Simulation summary

Within HSE06 hybrid DFT, Cs2CoO3 (space group Cmce, orthorhombic) is found to have a theoretical smallest direct band-gap energy Eg,dir of 3.09 eV.
Sr2TiSiO6 (space group I4_1/amd, tetragonal) was studied in HSE06 hybrid DFT, where its theoretical smallest direct band-gap energy Eg,dir equals 3.51 eV and its theoretical band gap with SOC equals 3.50 eV.
HfTaMoSe6 (space group P-1, triclinic) was studied in r²SCAN+rVV10, where its theoretical smallest direct band-gap energy Eg,dir equals 0.30 eV.
CsMn2TlSb2 (space group P4mm, tetragonal) was studied in HSE06 hybrid DFT, where its theoretical smallest direct band-gap energy Eg,dir equals 0.62 eV.
PtV2O6 (space group P4_2/mnm, tetragonal) was studied in r2SCAN meta-GGA, where its theoretical smallest direct band-gap energy Eg,dir equals 0.36 eV.
MgSnP2 (space group Pbam, orthorhombic) was studied in HSE06 hybrid DFT, where its theoretical smallest direct band-gap energy Eg,dir equals 1.40 eV and its theoretical band gap with SOC equals 1.39 eV.
InCr2BS6 (space group R-3, rhombohedral) was studied in r²SCAN+rVV10, where its theoretical smallest direct band-gap energy Eg,dir equals 1.67 eV.
Within HSE06 hybrid DFT, RaCdO2 (space group I4/mcm, tetragonal) is found to have a theoretical smallest direct band-gap energy Eg,dir of 2.64 eV.
Within HSE06 hybrid DFT, Al(N3)3 (aluminum azide) (space group R-3m, rhombohedral) is found to have a theoretical smallest direct band-gap energy Eg,dir of 4.36 eV.
Within HSE06 hybrid DFT, AlPS4 (aluminum thiophosphate) (space group P-42c, tetragonal) is found to have a theoretical smallest direct band-gap energy Eg,dir of 4.11 eV.
Lu3MgZrN5 (space group Cm) was studied in HSE06 hybrid DFT, where its theoretical smallest direct band-gap energy Eg,dir equals 1.99 eV.
KNiO2 (space group P4_12_12, tetragonal) was studied in HSE06 hybrid DFT, where its theoretical smallest direct band-gap energy Eg,dir equals 3.33 eV and its crystal density equals 3.49 g/cm3.
Within HSE06 hybrid DFT, LiCuTe (space group F-43m, cubic) is found to have a theoretical smallest direct band-gap energy Eg,dir of 2.24 eV and a theoretical band gap with SOC of 2.02 eV.
Within HSE06 hybrid DFT, Cs2OsBr6 (space group I4/mmm, tetragonal) is found to have a theoretical smallest direct band-gap energy Eg,dir of 1.47 eV.
NiSc3O6 (space group P-1, triclinic) was studied in HSE06 hybrid DFT, where its theoretical smallest direct band-gap energy Eg,dir equals 2.48 eV and its crystal density equals 4.32 g/cm3.
K2SnO3 (potassium stannate) (space group Pnma, orthorhombic) was studied in HSE06 hybrid DFT, where its theoretical smallest direct band-gap energy Eg,dir equals 3.96 eV, its crystal density equals 3.84 g/cm3 and its decomposition energy ΔEd (compound minus competing phases) equals -21 meV/atom. Measurements on K2SnO3 (Pnma) find a density of 3.83 g/cm³ (X-ray density, X-ray diffraction).
Rh2ZrS5 (space group P-1, triclinic) was studied in r²SCAN+rVV10, where its theoretical smallest direct band-gap energy Eg,dir equals 0.31 eV.
Within HSE06 hybrid DFT, Be2BO2(BO3) (space group Ima2) is found to have a theoretical smallest direct band-gap energy Eg,dir of 7.45 eV.
Be7Si2O11 (space group Pna2_1, orthorhombic) was studied in HSE06 hybrid DFT, where its theoretical smallest direct band-gap energy Eg,dir equals 8.29 eV.
GeO2 (germanium dioxide) (space group Fd-3m, cubic) was studied in r2SCAN meta-GGA, where its theoretical smallest direct band-gap energy Eg,dir equals 3.89 eV. When GeO2 (rutile, P42/mnm) is measured, the optical gap is 5.35 eV (direct-allowed transition).
ZrV2O5 (space group Pnma) was studied in r²SCAN+U, where its theoretical smallest direct band-gap energy Eg,dir equals 1.14 eV.
Within HSE06 hybrid DFT, La2Pd2O7 (space group Fd-3m) is found to have a theoretical smallest direct band-gap energy Eg,dir of 2.53 eV and a theoretical band gap with SOC of 2.03 eV.
Within r²SCAN+rVV10, CuHgSbSe3 (space group Cc) is found to have a theoretical smallest direct band-gap energy Eg,dir of 0.96 eV.
Within r2SCAN meta-GGA, Ca2SiO4 (space group C2/m) is found to have a theoretical smallest direct band-gap energy Eg,dir of 4.71 eV.